According to rev-vdW-DF2, H loss from cyclo[CH$_{2}$CH$_{2}$CH$_{2}$CH$_{2}$CH$_{2}$]* to the surface, giving cyclo[CH$_{2}$CH$_{2}$CH$_{2}$CH$_{2}$CH]* + H*, on Ru(0001) (remark: this method missed its lab check) has an activation barrier from the adsorbed reactant of 0.63 eV and an energy of the transition state relative to the gas-phase reactant of 0.01 eV.

At the HSE06 on r²SCAN geometries level, an In atom (neighbours O at 2.07, 2.08, 2.16, 2.21 and 2.29 Å; nearest metal Zn at 3.01 Å; 4.02 Å from the defect) at an O vacancy (charge +1; the missing O was bonded to 2 In and 2 Zn; nearest metals Zn at 1.9 Å, In at 2.1 Å, In at 2.4 Å, Ga at 3.0 Å and Zn at 3.4 Å) in InGaZnO$_{4}$ with an amorphous structure (remark: a learned potential made the glass; it may ionize in a larger cell; this form is never the stable one in HSE06) shows a net s spin on the atom (in its PAW sphere) of 0.005 electrons, a net p spin on the atom (in its PAW sphere) of 0.000 electrons and a net d spin on the atom (in its PAW sphere) of 0.000 electrons.